First-principles data

r2SCAN+rVV10 gives F-43m ZnSe(110) on Cmc21 BaMgF4(010) a work of separation of 0.62 J/m², a shortest distance across of 2.14 Å and an interface dipole of 1.08 eV.